| Compound | Symmetry | System | expt. | Method | Remark | Ionization potential [eV] |
|---|---|---|---|---|---|---|
| CuPt-ordered GaAlAs2 | R3m | (11-20) surface, 10.1 Å film | - | GGA-PBE | - | 5.12 |
| moganite (SiO2) | C2/c | (001) face, 10.3 Å thick layer | SiO2 (amorphous): ionisation energy = 9.4 eV | PBE0@PBE | - | 8.46 |
| CuAlTe2 | I-42d | (110) surface, 4.2 Å film | - | WC | - | 5.12 |
| BiSb3Se2Te4 | Cm | sheet, 1 layer | - | PBE+D4 | - | 4.99 |
| ordered Ga0.5Al0.5P | P3m1 | (11-20) face, 5.8 Å thick layer | - | GGA-PBEsol | - | 5.73 |
| InGaAl2P4 | P3m1 | (11-20) face, 9.8 Å thick layer | - | GGA-PBEsol | - | 5.50 |
| ordered GaP0.4As0.6 | Imm2 | (100) face, 3.9 Å thick layer | - | HSE06@PBE | - | 5.81 |
| MgCdZnO3 | P3m1 | (11-20) face, 6.3 Å thick layer | - | r²SCAN | - | 5.32 |
| InGaZnO4 | R3m | (11-20) surface, 8.3 Å film | - | GGA-PBEsol | - | 6.12 |
| W3S5Te | - | neutral W vacancy (VW) (next to 5 S and 1 Te) in a sheet, cell size N_atoms = 27 | - | revPBE | doubtful | 4.77 |
| wurtzite BP | P63mc | (10-10) surface, 13.9 Å film | - | GGA-PBE | - | 4.97 |
| ordered Ge0.25Si0.75 | Pmn2_1 | (110) face, 10.4-Å-thick slab passivated with hydrogen | - | HSE06@PBE | - | 5.28 |